* PtTiSi (Pnma), r2SCAN structure, axes b < a < c: HSE06 product ρλ of resistivity and mean free path (constant mean free path, along a) 209 ×10⁻¹⁶ Ω m², product ρλ of resistivity and mean free path (constant mean free path, along b) 104 ×10⁻¹⁶ Ω m², product ρλ of resistivity and mean free path (constant mean free path, along c) 136 ×10⁻¹⁶ Ω m², product ρλ of resistivity and mean free path (constant mean free path, from the conductivity's mean over directions) 138 ×10⁻¹⁶ Ω m²
* monoclinic HfO2 (P21/c), C on Hf's site, charge -4, C relaxed off the site, like an interstitial beside a vacancy: PBEsol distance from C to O (the nearest O among the neighbors of C and of its starting site) 1.44 Å, stretching force constant between C and O (the nearest O among the neighbors of C and of its starting site) 13.1 eV/Å², distance from C to O (the 2nd nearest O among the neighbors of C and of its starting site) 1.45 Å, stretching force constant between C and O (the 2nd nearest O among the neighbors of C and of its starting site) 10.7 eV/Å², distance from C to Hf (the nearest Hf among the neighbors of C and of its starting site) 2.21 Å, stretching force constant between C and Hf (the nearest Hf among the neighbors of C and of its starting site) 10.1 eV/Å²
* the gas-phase dissociative electron attachment e⁻ + SiH3(NMe2) → SiH2(NMe2)⁻ + H: CCSD(T)//ωB97X-D3(BJ) (remark: not checked against measurements) thermochemical threshold energy at 0 K 2.66 eV
* hydroxylated β-Ga2O3(010) (initially 5.8 terminal and 5.8 bridging OH/nm²) with 2.9 OH/nm² replaced by Br, reaction OH(surface) + 1/2 Br2(g) → Br(surface) + 1/2 O2(g) + 1/2 H2(g), 1.37 nm² cell: rev-vdW-DF2//r²SCAN+rVV10 (remark: not checked against measurements) mean reaction energy (from zero up to this coverage) 1.35 eV
* a single Pt adatom on Pt(111) under 1.5% of biaxial compression: transition-state theory on RPBE with r²SCAN+rVV10's prefactor (remark: not checked against measurements) rate per path of hopping in the easiest direction (25 °C) 2.4e+07 s⁻¹, rate per path of hopping in the easiest direction (100 °C) 2.4e+08 s⁻¹, rate per path of hopping in the easiest direction (250 °C) 3.2e+09 s⁻¹, rate per path of hopping in the easiest direction (400 °C) 1.4e+10 s⁻¹
* surface reaction CH3CCCCH3_ads → CH3CCCCH2_ads + H_ads on single-crystal Mo(110): harmonic transition-state theory on RPBE//rev-vdW-DF2 log10 of the forward rate constant in s⁻¹ (200 °C) 6.9, log10 of the forward rate constant in s⁻¹ (300 °C) 8.0, log10 of the forward rate constant in s⁻¹ (400 °C) 8.7, log10 of the backward rate constant in s⁻¹ (300 °C, per site at unit coverages) 6.9
* zinc-blende GaP (F-43m), Ti on Ga's site, charge +1, no free-carrier scattering: HSE06 (partly with r²SCAN force constants) + T-matrix and Boltzmann transport (remark: the same calculation in r2SCAN missed its lab check on dopants that give free carriers; the defect's scattering is probably a little low; from a small supercell, whose images affect the defect strongly) threshold defect concentration (lowering the lattice thermal conductivity at 300 K by 10%) 5.8e+18 cm⁻³, threshold defect concentration (lowering the lattice thermal conductivity at 300 K by 50%) 7.9e+19 cm⁻³
* BCl2 adsorbed on Ru(0001): r²SCAN+rVV10//rev-vdW-DF2 (remark: the same calculation in rev-vdW-DF2 missed its lab check; some starts fell apart, so it may be short-lived) formation energy (against HCl(g), BH3(g) and H2(g)) -3.55 eV
* amorphous InGaZnO4 (cooled at 3 K/ps), 24 Ga atoms, defect-free, quenched sample 5: r²SCAN (remark: not checked against measurements; a learned potential made the glass) standard deviation over atoms of the initial-state Ga 1s shift 0.24 eV, lowest initial-state Ga 1s binding-energy shift (relative to their mean) -0.56 eV, highest initial-state Ga 1s binding-energy shift (relative to their mean) 0.52 eV
* bare Rh(111), Cl atom (bonded to 3 Rh of the surface; one of 2 alike) of reacted Cl2 (split into 2 × Cl (on Rh)), coverage 1.01 per nm²: r²SCAN on r²SCAN+rVV10 geometries (remark: other products may be lower) Bader charge of Cl (ground state) -0.40 e, Bader charge of Cl (with the core hole, counting its charge) -0.01 e, adsorbate's gain of Bader electrons with the core hole (which overstates the charge transfer) 0.64
* reaction HCl* → Cl* + H* on Al/Ni-terminated NiAl(110) precovered with 8.5 O per nm², 0.94 nm² cell: r²SCAN+rVV10//rev-vdW-DF2 (remark: the same calculation in rev-vdW-DF2 missed its lab check on clean surfaces' barriers; the barrier may be too high, as the path starts above the reactants' lowest state; the surface itself rearranges; the layer rearranges into a higher form than its reference, and a lower one may exist) activation barrier from the adsorbed reactant 0.81 eV, energy of the transition state relative to the gas-phase reactant 0.51 eV, energy of the transition state less that on the clean surface, both relative to the gas 0.61 eV
* corundum (alumina), P_O, net spin 0 μB at charge +3 and 1 μB at charge +2, in a metastable form at charge +2: r²SCAN (remark: it has rearranged away from the named sites; one charge is never the lowest (negative U); such energies were too low in their lab check) vertical emission energy if radiative (electron capture at charge +3) 1.48 eV, vertical photoionization energy (electron release from charge +2) 4.92 eV, vertical emission energy if radiative (hole capture at charge +2) 2.23 eV, vertical photoionization energy (hole release from charge +3) 5.67 eV
* 180-degree domain wall lying in the (110) plane of tetragonal BaTiO3, at -3% biaxial strain across the polar axis: r²SCAN+rVV10 (remark: this method missed its lab check) wall width 2ξ of a tanh profile 3.0 Å
* bare Cu(111), surface Cu atom (bonded to 9 Cu, and to I of the adsorbate; level with the adsorbate-free surface's top heavy atom; one of 11 alike) beside reacted GeI4 (split into GeI (on Cu) and 3 × I (on Cu)), coverage 1.14 per nm²: RPBE ΔSCF on r²SCAN+rVV10 geometries (remark: its lab check passed, but had no case like this; other products may be lower) core-level Cu 2p3/2 binding energy (from the Fermi level, calibrated to one measured line) 932.72 eV, core-level Cu 2p3/2 binding-energy shift (relative to the substrate's own line) -0.09 eV
* R-type (parallel) bilayer InSe sliding from the AbbA BccB state to the AbbA CaaC state, at -2% biaxial strain, sites lettered from the bottom, anions in capitals: rev-vdW-DF2 (remark: the same calculation in r2SCAN+rVV10 missed its lab check; sensitive to the choice of valence shells) width of a shear domain wall (Frenkel-Kontorova model) 3.60 nm
* Gd-doped wurtzite GaN with Gd on 16.7% of cation sites, (0001) film at -1% biaxial strain, one quasi-random Ga40Gd8N48 cell, lowest unconstrained path found for polarization reversal in 48 formula units: HSE06 on r²SCAN+rVV10 geometries (remark: 4f levels left out) calculated band gap (at the transition state) 2.9 eV
* reaction 3 RhCp(CO)2(g) + 4 SiH4(g) → Rh3Si4(s) + 3 CpH(g) + 6 CO(g) + 13/2 H2(g): r²SCAN+rVV10//rev-vdW-DF2 (remark: this method missed its lab check, putting depositions too far uphill) electronic reaction energy -1.50 eV, reaction free energy with each gas at 1 bar (200 °C) -6.83 eV, reaction free energy with each gas at 1 bar (300 °C) -7.86 eV, reaction free energy with each gas at 1 bar (400 °C) -8.89 eV
* reaction SiIN(CH3)2* → N(CH3)2* + SiI* on Si/Ti-terminated C54-TiSi2(131) (axes a < b < c): rev-vdW-DF2 (remark: this method missed its lab check; a bond is so stretched that an adsorbate may be little more than its pieces; the barrier may be far too high, as the path may not begin at the reactant's lowest pose) activation barrier from the adsorbed reactant 1.79 eV
* TiCl4 adsorbed on hydroxylated bixbyite Y2O3(111) with 3.1 × 10¹⁴ bridging OH per cm², coverage 0.52 per nm², intact: RPBE-D3//r²SCAN+rVV10 (remark: not checked against measurements; at best metastable, as a reacted form is lower in r2SCAN+rVV10) adsorption energy (negative if bound) -2.83 eV
* diamond-cubic Ge (Fd-3m), Pb on Ge's site, neutral: PBEsol (remark: the host's gap nearly or wholly closes in this functional) stretching force constant between Pb and Ge (the 4 nearest Ge) 7.0 eV/Å²
* Ti-substituted ZrO2 (monoclinic, P21/c) with a Ti cation fraction of 6.25%, stress-free, one quasi-random Zr30Ti2O64 cell: HSE06 mean static permittivity (at fixed strain) 20.8, lowest principal static permittivity (at fixed strain) 16.9, middle principal static permittivity (at fixed strain) 21.4, highest principal static permittivity (at fixed strain) 24.2
* gaseous SnMe3(OSiH3), name: trimethyl(siloxo)tin: r²SCAN-D4//ωB97X-D3(BJ) (remark: not checked against measurements; the ion is at best metastable; a dipole-bound anion wouldn't show in this basis) adiabatic electron affinity 0.12 eV
* the reaction (Cp)* → cyclo[CCHCHCHCH]* + H* on Ir(211): r²SCAN+rVV10//rev-vdW-DF2 (remark: the same calculation in rev-vdW-DF2 missed its lab check) activation barrier from the adsorbed reactant 1.06 eV
* the gas-phase dissociation SiMe2(NHMe) → SiMe(NHMe) + CH3: r²SCAN-D4//ωB97X-D3(BJ) (remark: not checked against measurements) bond dissociation energy at 0 K 2.09 eV
* SiO2 (amorphous, dried, strained and exposed Si, free OH: 1.4/nm²), O atom (bonded to C and Si, and to Si of the surface) of intact adsorbed SiMe3(OMe), coverage 0.69 per nm²: r²SCAN ΔSCF on r²SCAN+rVV10 geometries (remark: not checked against measurements; one small patch, and a learned potential made the glass; the surface is metastable, as it has a lower form) core-level O 1s binding-energy shift (relative to O bonded to C and Si in gaseous SiMe3(OMe)) 2.48 eV, initial-state part of the O 1s shift (relative to O bonded to C and Si in gaseous SiMe3(OMe)) 3.46 eV, final-state (screening) part of the O 1s shift (relative to O bonded to C and Si in gaseous SiMe3(OMe)) -0.98 eV
* the gas-phase dissociation PdCp(OH) → PdCp + OH: r²SCAN-D4//ωB97X-D3(BJ) (remark: not checked against measurements; a ground state's spin is unsure; a structure keeps a stray imaginary mode) bond dissociation energy at 0 K 3.06 eV
* β-Si3N4(0001) with 6.0 NH2 and 6.0 NH per nm², band of the rock of CH3 bonded to C (the 2nd highest in wavenumber of 3 such; 2 modes per cell) at the reacting site after the step N-H* + Hf(NEtMe)4 → N-Hf(NEtMe)3* + HNEtMe, 1.5 nm² cell: rev-vdW-DF2 (remark: such values missed their lab check in r2SCAN+rVV10; the product may have lower forms) harmonic wavenumber (intensity-weighted mean) 866 cm-1
* AlCl3 adsorbed on bare θ-TaN(0001), ending in Ta, coverage 1.12 per nm², intact: rev-vdW-DF2 (remark: the same calculation in r2SCAN+rVV10 missed its lab check; the surface is metastable, as it has a lower form; at best metastable, as a reacted form is lower in r2SCAN+rVV10) adsorption energy (against half a free Al2Cl6 molecule) -1.96 eV
* one Sn atom on defect-free freestanding single-layer 1T-PtS2: HSE06+rVV10 on r²SCAN+rVV10 geometries (remark: the same calculation in r2SCAN+rVV10 missed its lab check; may not be converged) binding energy (at its deepest site, against the free atom, positive if bound) 2.30 eV, energy relative to the free atom (at the transition state for passing through) 0.95 eV
* reaction HBr* + O* → OH* + Br* on Si-terminated hexagonal MoSi2(10-11): harmonic transition-state theory on rev-vdW-DF2 (remark: this method missed its lab check on barriers) log10 of the forward rate constant in s⁻¹ (200 °C, per site at unit coverages) 10.9, log10 of the forward rate constant in s⁻¹ (300 °C, per site at unit coverages) 11.1, log10 of the forward rate constant in s⁻¹ (400 °C, per site at unit coverages) 11.2
* amorphous 1:3:6 indium-gallium-zinc oxide, O atom (bonded to 1 Ga and 3 Zn; 3.18 Å from the defect) at an O vacancy (charge +2; the missing O was bonded to 1 Ga and 2 Zn; nearest metals Zn at 1.9 Å, Ga at 2.4 Å, Zn at 2.5 Å, Ga at 2.8 Å and Zn at 3.6 Å): HSE06 on r²SCAN geometries (remark: such values missed their lab check; a learned potential made the glass) quadrupole coupling C_Q of ¹⁷O -2.94 MHz
* gas-phase reaction SiI3N(C(CH3)(NCH(CH3)2))(CH(CH3)2) → SiI2N(C(CH3)(NCH(CH3)2))(CH(CH3)2) + I: ωB97M-V//PBE0-D3(BJ) reaction enthalpy at 298 K 239.8 kJ/mol